{"formula": "CHC(O)CC(O)O* + O* → CC(O)CC(O)O* + OH* on Ir(100)", "xc": "harmonic transition-state theory on optB88-vdW//rev-vdW-DF2", "remark": "the same calculation in rev-vdW-DF2 missed its lab check on barriers", "log10 of the reverse rate constant in s⁻¹ at 300 °C, per site at unit coverages": 9.4}
{"formula": "reaction Ni(CH3CH(CH3)NCHCHNC(CH3)CH3)(iPr-dad)* → Ni(iPr-dad)* + CH3CH(CH3)NCHCHNC(CH3)CH3* on Ni/Si-terminated NiSi(010) (axes b < a < c)", "case": "iPr-dad: 1,4-diisopropyl-1,4-diazabutadiene", "xc": "harmonic transition-state theory on rev-vdW-DF2", "remark": "this method missed its lab check on barriers; the surface itself rearranges", "log10 of the reverse rate constant in s⁻¹ at 300 °C, per site at unit coverages": -7.2}
{"formula": "reaction Ru(CH3C(O)CHC(CH2)O)(acac)2* → Ru(acac)2* + CH3C(O)CHC(CH2)O* on Ru(10-11)", "case": "acac: acetylacetonate", "xc": "harmonic transition-state theory on RPBE//rev-vdW-DF2", "log10 of the reverse rate constant in s⁻¹ at 300 °C, per site at unit coverages": 2.8}
{"formula": "formation of HCO* and OH* from HCOOH* on molybdenum (321) precovered with CO at an areal density of 9.0 × 10¹⁴ cm⁻²", "case": "slab area 1.11 × 10⁻¹⁴ cm² per cell", "xc": "harmonic transition-state theory on optB88-vdW//rev-vdW-DF2", "remark": "the same calculation in rev-vdW-DF2 missed its lab check on clean surfaces' barriers; the layer rearranges into a higher form than its reference, and a lower one may exist; the layer has a lower arrangement that the search missed; the barrier may be too high, as the path starts above the reactants' lowest state; the search may have missed a lower arrangement of the layer", "log10 of the reverse rate constant in s⁻¹ at 300 °C, per site at unit coverages": -0.4}